Ca4Sn3Te7 in R-3m, rhombohedral, temperature: 1000, phases: crystal | r²SCAN+rVV10 | AIMD crystal volume at 1000 K: 34.29 Å3/atom
Zn2Pt2W3MoS16 in Cmm2 | r²SCAN+rVV10 | magnetic moment per atom: 0.00 μB per atom
BaLa2O4 in R-3m, rhombohedral | r²SCAN+U | bulk modulus B_0: 106 GPa
Lu2Hf2N in P-3m1, compare: mixture | DFT-LDA | DFT-LDA atomic volume: 18.80 Å3/atom | LDA formation energy: -0.800 eV atom⁻¹ | maximum atomic moment m_max within the LDA: 0.00 μB
Cu2O in C2/m | r²SCAN+U+rVV10 | bulk modulus B_0: 94 GPa [measured: Cu2O (cuprite, Pn-3m): bulk modulus 110 GPa (300 K, adiabatic)]
famatinite-type Cu3SbSe4 | r²SCAN+rVV10 | bulk modulus B_0: 69 GPa
La2SbN in P4/nmm, tetragonal | r²SCAN | E_form: -1.59 eV atom⁻¹
Sr2LaN2Cl in P-3m1, (01-11) surface | r²SCAN | surface energy γ: 0.64 J m-2
Tm2Ru3Ge5 in Ibam, orthorhombic | r²SCAN | bulk modulus B_0: 153 GPa
NaSr5Ca2MnMo7O32 in P2, monoclinic | r²SCAN+rVV10 | elastic shear modulus: 35 GPa | Young modulus: 91 GPa
β-VTeO4 | r²SCAN | mean surface energy of the equilibrium morphology: 0.48 J m-2 | Wulff area ratio A_{hkl}/A_total for the dominant form: 34 % | equilibrium crystal shape (ECS) flatness: 1.24 | Wulff shape elongation: 1.7 | sphericity of the Wulff shape: 0.83 | E_f of a 5 nm nanoparticle: -1.801 eV atom⁻¹
K4CaI6 in R-3c | r²SCAN+rVV10 | bulk modulus B_0: 14 GPa
Rb2PtSe2 in Immm, orthorhombic | r²SCAN+rVV10 | mean atomic volume: 28.7 Å3/atom
Sc8InSe3S9 in P-3m1, trigonal | r²SCAN | Wulff area ratio A_{hkl}/A_total for the dominant form: 81 % | equilibrium crystal shape (ECS) flatness: 10.52 | Wulff shape elongation: 1
Zr2Tl in P6_3/mmc, hexagonal | r²SCAN | theoretical density: 9.49 g cm⁻³ | energy relative to competing phases: 22 meV atom⁻¹ | crystal binding energy relative to isolated atoms: 4.64 eV atom⁻¹ | DOS(E_F): 1.07 per eV per atom
BeIn2SiS4 in P2/c | r²SCAN | magnetic moment per atom: 0.00 μB per atom